* TaCo2Al5 in I4/mmm, (101) surface, no spin: r²SCAN workfunction 4.56 eV
* NiFeAs in Pm: r2SCAN+DMFT at 600 K with a fixed double counting, paramagnetic DMFT-calculated electronic gap of the paramagnet 0.0 eV, largest instantaneous local magnetic moment along one axis from DMFT 2.33 μ_B, largest dynamically screened local magnetic moment along a single axis in the paramagnetic phase (DMFT) 1.76 μ_B